Calculated properties

Compound	Space group	Case	Method	Remark	Result
Cd3HgTe6Zn2	P3m1	pressure: 1 GPa	GGA-PBEsol	-	lowest q = 0 optical phonon frequency ν_opt (minus sign if imaginary) 16.36 1/cm
CuHfLi3Zn	R3m	-	PET-OMat-S (machine-learned potential)	without LO-TO splitting	ω_max(Γ) 620 1/cm
Mn2CoAl	F-43m	-	GGA-PBEsol	doubtful	lowest q = 0 optical phonon frequency ν_opt (minus sign if imaginary) 258.0 1/cm
Ga2S2Se	I41md	-	r²SCAN	-	VRH shear modulus G 22.31 GPa; Hill-averaged Young's modulus 54.33 GPa; stiffness matrix element C11 77.42 GPa; stiffness matrix element C12 13.61 GPa; stiffness matrix element C13 14.28 GPa; stiffness matrix element C33 53.23 GPa
B4AlSb3As2	Imm2	+2.25% uniaxial strain along [001]	r²SCAN	-	unit-cell parameter a 3.654 angstrom; lattice parameter b 18.86 angstrom; lattice constant c 5.318 angstrom; density 5.305 g/cm³; mean nearest-neighbour (NN) spacing 2.212 angstrom; minimum first-shell coordination distance d_min of As 2.103 angstrom
B3V	R-3m	-	r²SCAN	-	E_form -0.4 eV per atom
CoIn2Sc3	P4/mmm	biaxial ε∥ = +1.2%, (110) plane	PBEsol+SOC	-	near-Fermi-level density of states (DOS, window half-width ≈ 0.2 eV) 0.550 states/eV per atom; maximum spin magnetic moment on a single atom 0.813 μB; maximum on-site orbital magnetic moment (absolute value) 0.038 μB
Ga2N2NbZr3	P3m1	-	SevenNet-0 (machine-learned potential)	-	cell volume per atom 16 Å³/atom
F3P	Ama2	pressure: 0.5 GPa	PBEsol+D3(BJ)	-	lowest q = 0 optical phonon frequency ν_opt (minus sign if imaginary) 76.98 1/cm
AgAuTi	I4mm	-	PBEsol+SOC	-	calculated energy gap 0.0 eV
GeHfP	P4/nmm	-	HISS	-	near-Fermi-level density of states (DOS, window half-width ≈ 0.2 eV) 0.282 states/eV per atom
Al2In2NP3	Amm2	-	MACE-MPA-0+D3(BJ) (machine-learned potential)	-	lowest q = 0 optical phonon frequency ν_opt (minus sign if imaginary) 56.50 1/cm